Simulation summary

[DFT-r2SCAN] ordered Sn0.5Ge0.5O2 (I4_1md) (remark: without LO-TO splitting): highest optical phonon frequency at Γ = 831 cm^-1
[DFT-r2SCAN] half-Heusler MgCuSn (remark: without LO-TO splitting): highest optical phonon frequency at Γ = 230 cm^-1